{"formula": "ordered Zn0.5Hg0.5Se", "sg": "Cm, No. 8", "xc": "vdW-DF3-opt1", "energy of mixing from ZnSe and HgSe in the P63mc structure [meV/atom]": 21.05}